DFT results

Calculations on ordered ScGa<sub>0.5</sub>Al<sub>0.5</sub>O<sub>3</sub> in No. 146 with HSE03 yield a calculated maximum bandgap in the neighbourhood of the Fermi energy of 5.992 eV and a calculated energy gap between occupied and unoccupied states of 5.992 eV. With PBE0@PBE, we obtain for a sheet of PbSnO2 in P4mm (3 layers) (remark: doubtful) a valence band maximum below the vacuum level of 6.32 eV. With DFT (PBEsol), we obtain for the (11-20) surface plane of Cd2 P1 Sb1 Sr1 in No. 156 (4.5-Å-thick slab) a calculated minimum direct band gap of 1.096 eV. Calculations on the (10-10) surface plane of N1 W1 in No. 194 (7.3-Å-thick slab) with MACE-MPA-0 (machine-learned potential) yield a surface formation energy of 1.61 J/m^2. With DFT (PBEsol), we obtain for the (001) surface plane of Al3 Ru2 in No. 139 (14.4-Å-thick slab) (remark: doubtful) a mean density of states in a window of roughly ±0.2 eV centred on E<sub>F</sub> of 0.212 states/eV per atom. Calculations on C1 Ge1 Si1 in No. 12 with DFT (PBEsol) yield a calculated energy band gap of 0.00 eV. Calculations on TaNbW2Se8 in P-6m2 with GFN1-xTB (tight binding) yield a mean density of states in a window of roughly ±0.4 eV centred on E<sub>F</sub> of 0.521 states/eV per atom. With DFT (PBEsol), we obtain for the (010) surface plane of C1 N2 Nb3 in No. 71 (8.8-Å-thick slab) a mean density of states in a window of roughly ±0.2 eV centred on E<sub>F</sub> of 0.468 states/eV per atom.